AgCu2Al2 (P4/mbm), neutral Cu vacancy, 40-atom cell by r2SCAN+D4 → mean density of states in a window of roughly ±0.4 eV centred on EF 0.233 states/eV per atom
tetragonal IrRh9Ti2 (P4/mmm, no. 123), neutral Rh-on-Ir antisite defect, 48-atom cell, from the pure elements by PET-OMat-S (machine-learned potential) → ΔEf 0.05 eV
orthorhombic CuLa3(100) (Imm2, no. 44), 5.4 Å film by r2SCAN+SOC → vacuum work function 3.00 eV
orthorhombic Ba2HfOS3 (Immm, no. 71), As replacing S (next to 1 Hf), 1 in 15 by HISS → theoretical largest energy gap near the Fermi level 1.795 eV, theoretical energy gap between occupied and unoccupied states 1.795 eV, net spin magnetization integrated over the cell 1 μB, highest spin magnetic moment among all atomic sites 0.532 μB
tetragonal CCeMo2Si2 (P4/mmm, no. 123), Al replacing Si, 1 in 8 by BEEF-vdW → substitution energy E_sub 0.58 eV
monoclinic ordered PbS0.25Se0.25Te0.5(010) (C2/m, no. 12), 4.4 Å film by GGA-PBEsol → E_surf 0.26 J/m²
tetragonal S7Y8 (I4/mmm, no. 139), Zr replacing Y (6-fold site), 1 in 16 by HSE → theoretical energy gap between occupied and unoccupied states 0.000 eV
tetragonal MgPt4Sc5 (P4/mmm, no. 123) by GGA-PBEsol → G_VRH 39.47 GPa, aggregate Young's modulus Y (VRH) 103.7 GPa, single-crystal elastic constant C11 181.1 GPa, single-crystal elastic constant C12 100.3 GPa, single-crystal elastic constant C13 80.23 GPa, single-crystal elastic constant C33 78.53 GPa
Heusler HfPd2Sn (Fm-3m), (110) surface, 11.5 Å film by optB86b-vdW → vacuum work function 4.48 eV
InAlGaAs2Sb (P1) by r²SCAN → polycrystalline longitudinal elastic wave velocity vl 4.650 km/s, polycrystalline shear wave velocity 2.658 km/s, Debye temperature from elastic wave velocities 294.5 K
monoclinic CoCuS2 (P21/m, no. 11) by TASK → theoretical bandgap energy 0.63 eV
monoclinic Al3MoO12W2 (C2/m, no. 12) by GGA-PBEsol (remark: doubtful: the cell and its end members may not have kept one structure) → WAlO4–MoAlO4 mixing energy (Cmmm endmembers as reference) -21.72 meV atom⁻¹
rhombohedral AlLuMgO4(11-20) (R3m, no. 160), 6.7 Å film by r²SCAN → electron affinity χ 1.80 eV
cubic FeTa(110) (Pm-3m, no. 221), 8.6 Å film by r²SCAN → theoretical bandgap energy 0.00 eV
monoclinic ordered Hf0.5Ti0.5SSe (P2/m, no. 10), neutral missing Se atom, 24-atom cell, from the pure elements by PET-OMAD-S (machine-learned potential) (remark: doubtful: it includes the strain energy of another functional's geometry) → ΔEf 2.20 eV
monoclinic CdPb3SnTe5 (Cm, no. 8), Bi replacing Pb (site 2 of 3), 1 in 9 by HSE → substitution energy E_sub 0.95 eV
WMn2Ga (Fm-3m), neutral Mn vacancy, 32-atom cell, from the pure elements by r²SCAN (remark: doubtful) → ΔEf 1.44 eV
monoclinic AlCa6Mg5 (C2/m, no. 12), Mn replacing Mg (site 1 of 3), 1 in 10 by DFT-LDA → mean density of states in a window of roughly ±0.4 eV centred on EF 0.845 states/eV per atom, near-EF spin polarization -11.89 %, net spin magnetization integrated over the cell 4.075 μB, highest spin magnetic moment among all atomic sites 4.250 μB
hexagonal Au2Sn3 (P63/mmc, no. 194), neutral missing Au atom, 40-atom cell by WC → mean density of states in a window of roughly ±0.4 eV centred on EF 0.413 states/eV per atom
orthorhombic ordered InP0.5As0.5(100) (Pca21, no. 29), 10.9 Å film by HSEsol → theoretical bandgap energy 1.04 eV
tetragonal H4ISb (P4/nmm, no. 129) by vdW-DF-C09 → bulk modulus K 21 GPa
rhombohedral Mo2V2W(0001) (R-3m, no. 166), 17.7 Å film by r2SCAN+SOC → E_surf 3.29 J/m²
trigonal BaGaGeH(11-20) (P3m1, no. 156), 8.6 Å film by r²SCAN → E_surf 0.73 J/m²
Hf2Co2Zn, (010) film, about 10 Å thick (on the ordered crystal's own axes), with Fe for the outermost Co by GGA-PBEsol → net magnetization 0.18 μB per atom